[DFT-r2SCAN] orthorhombic Zn₂InPN₄ (space group Pmn2₁, no. 31), (0 1 0)-oriented surface: ionization potential (IP) = 5.18 eV
[DFT-r2SCAN] CaYBiSe4 (space group P2/m), (10-1) surface: surface energy γ = 0.43 J/m^2
[DFT-r2SCAN] orthorhombic perovskite HoGaO₃, (1 0 0)-oriented surface: surface energy γ = 1.50 J/m^2
[DFT-r2SCAN] MgZn4S5 (space group P3m1), (11-20) surface: ionization potential (IP) = 6.35 eV